Computed values

crystal & system & functional & remark & mean electrostatic potential at layer 5's atoms minus layer 4's (from the bottom) [mV] & electron transfer upward from layer 4 to layer 5 [×10¹² cm⁻²] \\
\hline
a 5-layer stack of BN in Ab Ba Ac Cb Bc stacking & sites lettered from the bottom, anions in capitals & r²SCAN+rVV10 & not checked against measurements & -22.5 & 0.17 \\